Computed values

crystal & symmetry & system & method & result \\
\hline
MnFe5Pt2 & Pmmm & - & DFT (r2SCAN) & ρ 11.21 g/cm³; mean nearest-neighbour distance 2.582 Å; lattice parameter a 3.950 Å; lattice constant b 3.952 Å; c lattice constant 6.877 Å; Pt-site bond length averaged over the 14 nearest neighbours 2.786 Å \\
CoNi$_2$In$_3$ & P-3m1 & - & DFT (r2SCAN) & ρ 9.415 g/cm³; mean nearest-neighbour distance 2.691 Å; lattice parameter a 4.431 Å; c lattice constant 5.403 Å; In-site bond length averaged over the 8 nearest neighbours 2.710 Å \\
MgZn$_2$SeTe$_2$ & Immm & - & DFT (PBEsol) & ρ 6.112 g/cm³; mean nearest-neighbour distance 2.723 Å; lattice parameter a 3.947 Å; lattice constant b 5.521 Å; c lattice constant 12.20 Å; Zn-site bond length averaged over the 6 nearest neighbours 2.792 Å \\
Mn$_2$CSb & P6$_3$/mmc & - & DFT (r2SCAN) & ρ 7.381 g/cm³; mean nearest-neighbour distance 2.255 Å; lattice parameter a 3.145 Å; c lattice constant 12.80 Å; Mn-site bond length averaged over the 3 nearest neighbours 2.034 Å \\
SrRh$_2$Si$_2$ & I4/mmm & - & DFT (PBEsol) & ρ 6.676 g/cm³; mean nearest-neighbour distance 2.547 Å; lattice parameter a 4.100 Å; c lattice constant 10.35 Å; Sr-site bond length averaged over the 16 nearest neighbours 3.254 Å \\
CdHg7S6Se2 & P3m1 & - & DFT (r2SCAN) & ρ 7.192 g/cm³; mean nearest-neighbour distance 2.579 Å; lattice parameter a 4.238 Å; c lattice constant 27.71 Å; Hg-site bond length averaged over the 4 nearest neighbours 2.602 Å \\
SnMn$_2$F$_6$ & P-31m & - & hybrid DFT (HSE06) & ρ 4.127 g/cm³; mean nearest-neighbour distance 2.163 Å; lattice parameter a 5.598 Å; c lattice constant 5.078 Å; Sn-site bond length averaged over the 6 nearest neighbours 2.437 Å \\
cubic antiperovskite Ba$_3$SnO & - & +3.6% biaxial strain in the (110) plane & DFT (r2SCAN) & ρ 5.268 g/cm³; mean nearest-neighbour distance 2.982 Å; minimum distance from Sn to its nearest neighbors 3.799 Å; longest Sn bond length in the first coordination shell 4.005 Å; relative change in the (110) interplanar spacing -1.734 % \\
GeTeF$_6$ & R-3 & at 10 GPa & DFT (PBEsol) & ρ 4.979 g/cm³; mean nearest-neighbour distance 2.076 Å; minimum distance from F to its nearest neighbors 2.065 Å; longest F bond length in the first coordination shell 2.155 Å; relative volume variation -33.42 % \\
Cu4AgAl5 & P4/mmm & - & DFT (PBEsol) & ρ 6.040 g/cm³; mean nearest-neighbour distance 2.604 Å; lattice parameter a 2.804 Å; c lattice constant 17.38 Å; Ag-site bond length averaged over the 8 nearest neighbours 2.830 Å \\
MgNiPt$_3$S$_5$O$_3$ & Cm & - & DFT (r2SCAN) & ρ 6.657 g/cm³; mean nearest-neighbour distance 2.152 Å; lattice parameter a 11.31 Å; lattice constant b 6.667 Å; c lattice constant 7.369 Å; interaxial angle β in the conventional cell 128.1 ° \\
C$_5$H$_5$FAtN & P2$_1$/m & - & HSE06+D3 & ρ 2.718 g/cm³; mean nearest-neighbour distance 1.217 Å; lattice parameter a 6.873 Å; lattice constant b 6.393 Å; c lattice constant 8.839 Å; interaxial angle β in the conventional cell 104.3 ° \\